Within MS0, Be$_4$IrAl (F$\bar{4}$3m) is found to have an electron effective mass of 0.23 electron masses.
Within GGA-PBEsol, RbNaLi$_2$S$_2$ (P4mm) is found to have an electron effective mass of 0.34 electron masses.
Within vdW-DF3-opt2, SrZnO2 (P3121) is found to have an electron effective mass of 0.36 electron masses.
ZnAt$_2$ (I$\bar{4}$2d) was studied in GGA-PBEsol, where its electron effective mass equals 0.16 electron masses.
Within HSEsol, MgCdZnSe$_3$ (R3m) is found to have an electron effective mass of 0.15 electron masses.
BeHg$_2$ZnTe$_4$ (Pmm2) was studied in r2SCAN+rVV10+SOC, where its electron effective mass equals 0.07 electron masses.
ordered PbSe$_{0.8}$Te$_{0.2}$ (R$\bar{3}$m) was studied in LAK (remark: doubtful), where its electron effective mass equals 0.18 electron masses.
YIrH6 (R-3m) was studied in WC (remark: doubtful), where its electron effective mass equals 0.62 electron masses.
AgHg$_2$BSe$_3$S (Pmn2$_1$) was studied in r²SCAN, where its electron effective mass equals 0.08 electron masses.
Li$_3$Zr$_3$PdPt$_2$Ga$_3$ (Imm2) was studied in BLYP (remark: doubtful), where its electron effective mass equals 1.46 electron masses.
Rb$_2$NaInF$_6$ (I4/m) was studied in r²SCAN (remark: doubtful), where its electron effective mass equals 0.57 electron masses.
rock-salt NaBr (Fm$\bar{3}$m) was studied in LDA+SOC, where its electron effective mass equals 0.30 electron masses.
Within GGA-PBEsol, RbZnP (P6$_3$/mmc) is found to have an electron effective mass of 0.14 electron masses.
Cs$_2$SiH$_6$ (Fm$\bar{3}$m) was studied in GGA-PBEsol, where its electron effective mass equals 0.43 electron masses.
CsLi2Sb (R-3m) was studied in rMGGAC, where its electron effective mass equals 0.36 electron masses.
AgBS$_2$ (C2/c) was studied in LDA, where its electron effective mass equals 0.56 electron masses.
Within LDA, B$_4$Se$_4$ClF$_3$ (Amm2) is found to have an electron effective mass of 0.59 electron masses.
Within LDA, SrSnTeO6 (P312) is found to have an electron effective mass of 0.41 electron masses.
Ba2ZrPbO6 (I4/m) was studied in r2SCAN-L, where its electron effective mass equals 0.39 electron masses.
NaLu$_2$NbO$_6$ (R3) was studied in SOGGA (remark: doubtful), where its electron effective mass equals 2.80 electron masses.
Within TASK, CsCd$_4$P$_3$ (P4/mmm) is found to have an electron effective mass of 0.26 electron masses.
Within SCAN, Sr2Ge (Fm-3m) is found to have an electron effective mass of 0.58 electron masses.
Mg$_2$BN$_2$I (C2/c) was studied in SCAN+rVV10, where its electron effective mass equals 0.31 electron masses.
BaMgOS (P6$_3$mc) was studied in r2SCAN+D3(BJ)-ATM, where its electron effective mass equals 0.32 electron masses.
Within r²SCAN, Na$_2$HgBr$_2$Cl$_2$ (Cmmm) is found to have an electron effective mass of 0.41 electron masses.
Na2BaSrAs2 (P-4m2) was studied in GGA-PBEsol, where its electron effective mass equals 0.18 electron masses.
Within r²SCAN, GaAl5N5Sb (R3) is found to have an electron effective mass of 0.22 electron masses.
Cs$_2$NaRhI$_4$Br$_2$ (C2/m) was studied in MGGAC (remark: doubtful), where its electron effective mass equals 1.23 electron masses.
Within r²SCAN, ZnIn4P4S (R3m) is found to have an electron effective mass of 0.10 electron masses.
CuAl$_3$P$_2$Te$_2$ (P$\bar{4}$m2) was studied in GGA-PBEsol, where its electron effective mass equals 0.39 electron masses.
Within EV93, Ti2Pt2GePb (R3m) is found to have an electron effective mass of 0.69 electron masses.
BeZn$_2$S$_3$ (Imm2) was studied in LDA (remark: doubtful), where its electron effective mass equals 0.42 electron masses.